Calculated properties

CoPd2NiSi4 (cobalt palladium nickel silicide) in Pm, (001)-plane biaxial strain: -3%, cell clamped out of plane by LAK → DOS within ~0.4 eV of EF 0.247 states/eV per atom
TaNbAu6Zn4 in P4/mmm by r²SCAN → DOS within ~0.4 eV of EF 0.385 states/eV per atom
intermetallic Ti2NbSn in P42/mmc, lattice parameters set to Ti2VSn values by TM → DOS within ~0.4 eV of EF 1.374 states/eV per atom
trigonal iron thiogallate, magnetic moments reversed on every other (10-10) plane by rev-vdW-DF2 → DOS within ~0.4 eV of EF 0.517 states/eV per atom, maximum site-projected spin moment 3.043 μB